Simulation summary

bare m-HfO2(-111) surface, C atom (bonded to 3 H and C; one of 4 alike) of intact adsorbed Si(OEt)4, at a coverage of 0.76/nm²
functional: HSE06 ΔSCF on r2SCAN+rVV10 geometries
remark: not checked against measurements
core-level C 1s binding-energy shift (relative to C bonded to 3 H and C in gaseous Si(OEt)4): 0.03 eV

PH3 adsorbed on As-S dimer-terminated GaAs(100)-(2×2), molecular adsorption, coverage 0.78 nm⁻²
functional: RPBE-D3//r2SCAN+rVV10
remark: not checked against measurements; a bond of the surface opens
adsorption energy (negative if bound): -0.28 eV

fcc Cu Σ27(115)[1-10] symmetric tilt grain boundary with a solute Zr atom, Cu substitutional site, 2.6 Å off the boundary plane, 1 solute/1.00 nm²
functional: DFT-r2SCAN
remark: this method missed its lab check
segregation energy from a substitutional site in bulk Cu (negative if bound): -0.07 eV

acetylacetone (enol) adsorbed on bare tetragonal W2N(001), of the β-Mo2N type, molecular adsorption, coverage 0.68 nm⁻²
functional: vdW-DF2
remark: the same calculation in r2SCAN+rVV10 missed its lab check; the surface is metastable, as it has a lower form
adsorption energy (negative if bound): -2.45 eV

bare anatase TiO2(101), Ti atom (in C9H21O3Ti; bonded to 3 O, and to 2 O of the surface) of the adsorbed product of the step Ti(OiPr)4 → Ti(OiPr)3* + OiPr*, coverage 0.86 per nm²
functional: PBEsol ΔSCF on r2SCAN+rVV10 geometries
remark: its lab check passed, but had no case like this; the product may have lower forms; less sure for a transition metal in a compound
core-level Ti 2p3/2 binding-energy shift (relative to the substrate's own line): -0.06 eV

a Si vacancy near the interface of SiO2 on 4H-SiC(11-20), 0.7 Å into the 4H-SiC from interface 1, at a site bonded to 3 C + 1 O, Fermi level at the VBM of 4H-SiC, against Si
functional: HISS
remark: one site in one model; not checked against measurements
formation energy (charge -2): 12.76 eV
formation energy (charge -3): 16.28 eV

V_Si near the interface of HfO2/SiO2 on Si(001), Si side of interface 1 (upper Si(001) face adjoining SiO2), depth 1.7 Å, site with 4 Si neighbors
functional: DFT-HSE06
remark: one site in one model; includes a wider rearrangement of the stack; not converged with the cell's size; this method missed its lab check
effective correlation energy U (charge -1): 0.53 eV

Re 4-atom cluster on α-cristobalite SiO2(101) with 4.9 F per square nanometre, adsorbed without reacting with the surface
functional: r2SCAN+rVV10
remark: this method missed its lab check; rests on an intact structure that is metastable against reacting with the surface
energy of the heaped or upright form less the flat-lying form: -0.09 eV

diamond cubic Si, interstitial carbon atom complexed with platinum on a lattice site, N↑ − N↓ equivalent to 1 μB at q = +1 and 0 μB at q = 0, higher-lying local minimum at q = +1
functional: HISS
remark: the same atoms are lower as another defect; the spin is unsure; such values missed their lab check
vertical emission energy if radiative (electron capture at charge +1): 1.06 eV
vertical photoionization energy (electron release from charge 0): 1.33 eV
vertical emission energy if radiative (hole capture at charge 0): 0.09 eV
vertical photoionization energy (hole release from charge +1): 0.36 eV

CH2-bridged OSG (SiCOH) with CH2 at 25% of the bridging sites (modeled as Si32C16O48H32), reaction Si-C + CH3OH → Si-OCH3 + H-C of one molecule with one Si-C bond, molecule alongside but not yet reacted, at one 1.86 Å bond between the attacked Si (bonded to 3 O, 1 C) and the leaving C (bonded to 2 H, 2 Si, at 108°, 111° and 114° to the bond), selected for its low transition state
functional: r2SCAN+rVV10
remark: the glass is a bond-switching model
distance from the attacked Si to the leaving C: 1.85 Å
distance from the attacked Si to the molecule's O: 3.52 Å
distance from the molecule's O to the transferred H: 0.97 Å
distance from the leaving C to the transferred H: 3.91 Å

aqueous [Ce(C2O4)(OH)(H2O)5]⁺ ion, square antiprismatic, singlet, ligand bound by 2 carboxyl O; ligand, in any protonation state: oxalate
functional: B3LYP-D4/C-PCM with 12 explicit outer waters
mean bond length from Ce to the ligand's carboxyl O: 2.377 Å
mean bond length from Ce to hydroxide: 2.047 Å
mean bond length from Ce to water: 2.533 Å
number of hydrogen bonds donated to the outer waters: 10
number of hydrogen bonds accepted from the outer waters: 4

one added water molecule (whole or as two hydroxyls) in amorphous Ga-Zn oxide (Ga:Zn = 2:1), at a site beside a void where it rests at charge 0 as a whole molecule, with O bonded to Zn at 2.05 Å, Fermi level at the conduction band minimum, against water vapour
functional: HISS
remark: a learned potential made the glass; not checked against measurements, and a related check on crystals missed; without dispersion; one site in one model
formation energy (charge 0): -0.79 eV